Calculated properties

AlHf3S6 (C2/m) by r2SCAN+rVV10, from the optical spectrum -> ħω_p (Drude) 3.53 eV
Bi4In8Ga4O21 (Cm, No. 8), wavelength: 633, thickness: 10 by r2SCAN, from the optical spectrum -> ħω_p (Drude) 3.97 eV
Th2SCl2 (R-3m, No. 166) by r2SCAN+rVV10, from the optical spectrum -> ħω_p (Drude) 3.66 eV
LiMgGa (P4/nmm, No. 129) by r2SCAN, from the optical spectrum -> ħω_p (Drude) 6.07 eV
C14H3F4 (P-6, No. 174) by r2SCAN, from the optical spectrum -> ħω_p (Drude) 3.27 eV
Ac2Nb2O7 (Fd-3m, No. 227) by r2SCAN, from the optical spectrum -> ħω_p (Drude) 1.02 eV
Na4Bi3 (Immm) by r2SCAN, from the optical spectrum -> ħω_p (Drude) 5.16 eV
Ba2MgBi2F2 (P4/nmm, No. 129) by r2SCAN+rVV10, from the optical spectrum -> ħω_p (Drude) 3.87 eV
Sr4TiTa3O12 (Cmmm) by r2SCAN, from the optical spectrum -> ħω_p (Drude) 4.25 eV
Rh2Ir (P63/mmc) by r2SCAN, from the optical spectrum -> ħω_p (Drude) 7.83 eV
Ti4Ge2N7 (R-3m, No. 166) by r2SCAN, from the optical spectrum -> ħω_p (Drude) 3.72 eV
Cu4Zn3Sn (Im-3m, No. 229) by r2SCAN, from the optical spectrum -> ħω_p (Drude) 7.86 eV
Y2BiTe4 (Imma, No. 74) by r2SCAN+rVV10, from the optical spectrum -> ħω_p (Drude) 4.33 eV
Ta5N6 (P63/mcm, No. 193) by r2SCAN, from the optical spectrum -> ħω_p (Drude) 3.06 eV
PdPt2Al6 (P-3m1, No. 164), wavelength: 532, thickness: 10 by PBEsol, from the optical spectrum -> ħω_p (Drude) 7.46 eV
LuCu (Pnma, No. 62) by r2SCAN+rVV10, from the optical spectrum -> ħω_p (Drude) 3.64 eV
Lu2Sc3O7 (C2/m) by r2SCAN, from the optical spectrum -> ħω_p (Drude) 2.47 eV
SrAl5Si (P4/mmm) by r2SCAN, from the optical spectrum -> ħω_p (Drude) 6.39 eV
CaY6Bi2MgSe6 (Fm-3m, No. 225) by r2SCAN+rVV10, from the optical spectrum -> ħω_p (Drude) 3.96 eV
NaSrCa2Nb4O12 (Pm, No. 6) by r2SCAN, from the optical spectrum -> ħω_p (Drude) 3.96 eV
Mg12GaP3N4 (P4/mmm, No. 123) by r2SCAN, from the optical spectrum -> ħω_p (Drude) 2.38 eV
K3SnBi2 (Cmcm), wavelength: 1064, thickness: 10 by r2SCAN+rVV10, from the optical spectrum -> ħω_p (Drude) 5.32 eV
Lu7SbSe7 (F-43m) by r2SCAN, from the optical spectrum -> ħω_p (Drude) 3.88 eV
TiRuGe (P-62m, No. 189) by r2SCAN, from the optical spectrum -> ħω_p (Drude) 3.60 eV
Tm3S4 (Cmmm, No. 65) by r2SCAN+rVV10, from the optical spectrum -> ħω_p (Drude) 3.97 eV
Ti2MoSi2N6 (P63/mmc, No. 194) by r2SCAN, from the optical spectrum -> ħω_p (Drude) 2.85 eV
Ca2YSi5 (Amm2, No. 38) by r2SCAN+rVV10, from the optical spectrum -> ħω_p (Drude) 2.78 eV
La2AlI3 (P-6m2, No. 187) by r2SCAN, from the optical spectrum -> ħω_p (Drude) 1.28 eV
BiGaO2 (R-3m, No. 166) by r2SCAN, from the optical spectrum -> ħω_p (Drude) 7.28 eV
Li2BaNd2Sc2Te6 (R-3m, No. 166) by r2SCAN, from the optical spectrum -> ħω_p (Drude) 2.26 eV
KLiBa2Ag2Po2Te4 (Pmmn, No. 59) by r2SCAN+rVV10, from the optical spectrum -> ħω_p (Drude) 2.97 eV
BaLa4O6 (Cmcm, No. 63) by r2SCAN, from the optical spectrum -> ħω_p (Drude) 2.02 eV